Computed values

Calculations on monoclinic SnSc2GeO7 (Cm, #8) with MS2 (remark: doubtful: it includes the strain energy of another functional's geometry) yield an energy relative to the composition-weighted average of Sc2Ge2O7 and Sc2Sn2O7 in their C2/m forms of -2.513 meV atom⁻¹.